DFT results

compound; symmetry; functional; ΔH_f [eV atom⁻¹]
Y5Mn3Sb8; R-3m; MACE-MPA-0 (machine-learned potential); -0.57
Zr3GaC; Pm-3m; TPSS; -0.63